Simulation summary

We ran LAK on r2SCAN geometries on a Ga atom (neighbours O at 1.80, 1.81 and 1.90 Å; nearest metal Ga at 2.83 Å; 1.53 Å from the defect) with the most spin in its sphere at an O vacancy (charge +1; the missing O was bonded to 1 In and 2 Ga; nearest metals Ga at 1.5 Å, Ga at 1.7 Å, In at 2.4 Å, In at 3.4 Å and In at 3.7 Å) in amorphous InGaZnO4 cooled from the melt at 270 K/ps (remark: a learned potential made the glass; this form is never the stable one in HSE06) and found that its local s spin magnetization inside the PAW sphere is 0.066 electrons, its p contribution to the atom's net spin in its projector augmented-wave (PAW) sphere is 0.086 electrons and its on-site d spin population (PAW sphere) is 0.007 electrons.

We ran HSE06 on r2SCAN geometries on an O atom (neighbours Ga at 1.86 Å (which has 4 O), In at 2.16 Å (5 O), In at 2.23 Å (6 O), In at 2.33 Å (6 O); 2.77 Å from the defect) at an O vacancy (charge +1; the missing O was bonded to 2 In, 1 Ga and 1 Zn; nearest metals Ga at 1.8 Å, In at 2.3 Å, In at 2.4 Å, Zn at 2.5 Å and Ga at 3.2 Å) in amorphous 2:1:3 indium-gallium-zinc oxide (remark: a learned potential made the glass; it may ionize in a larger cell; this form is never the stable one in HSE06) and found that its local s spin magnetization inside the PAW sphere is 0.007 electrons and its p contribution to the atom's net spin in its projector augmented-wave (PAW) sphere is 0.035 electrons.